First-principles data

Within r2SCAN ΔSCF on r2SCAN+rVV10 geometries, a Cl atom (in Cl2HMoO; bonded to Mo; one of 2 alike) of reacted MoO2Cl2 (split into Cl2HMoO (with H from the slab, on Si) and O (on Si)) on H/Si(100)-(2×1) (1 ML, one H per dimer atom) (surface coverage 0.85 nm⁻²) (remark: its lab check passed, but had no case like this; other products may be lower; less sure, as electrons probably drifted into a level that the hole pulls down) is found to have a Cl 2p3/2 BE (vs. E<sub>vac</sub> of the adsorbate-free surface, one-point calibration to experiment) of 203.69 eV.
A Cl atom (bonded to In, and to Ru of the surface; one of 2 alike) of intact adsorbed InCl3 on Ru(0001), with a quarter layer of O in hcp hollows (2×2) (coverage 0.99 per nm²) was studied in r2SCAN ΔSCF on r2SCAN+rVV10 geometries (remark: its lab check passed, but had no case like this; partly dissociated, with a bond stretched by over 18%; at best metastable, as a reacted form is lower), where its binding energy E<sub>b</sub> of the chlorine 2p3/2 level with respect to the Fermi energy after calibration to one experimental line equals 197.50 eV.
A Cl atom (in CH3Cl3Mo; bonded to Mo; one of 3 alike) of the adsorbed product of the step O-MoCl4* + AlMe3 → O-MoMeCl3* + AlMe2Cl (earlier: MoCl5 binds at O-H and loses Cl as HCl) on α-cristobalite SiO2(101) with 4.9 single silanols per nm² (coverage 0.61 per nm²) was studied in PBEsol ΔSCF on r2SCAN+rVV10 geometries (remark: its lab check passed, but had no case like this; the product may have lower forms), where its Cl 2p3/2 BE (vs. E<sub>vac</sub> of the adsorbate-free surface, one-point calibration to experiment) equals 204.77 eV.
A Cl atom (bonded to Al of the surface) of the adsorbed product of the step HfCl4 → HfCl3* + Cl* on bare α-Al<sub>2</sub>O<sub>3</sub> (0001) substrate (surface coverage 0.73 nm⁻²) was studied in HSE06 ΔSCF on r2SCAN+rVV10 geometries (remark: its lab check passed, but had no case like this; the product may have lower forms), where its Cl 2p3/2 BE (vs. E<sub>vac</sub> of the adsorbate-free surface, one-point calibration to experiment) equals 202.63 eV.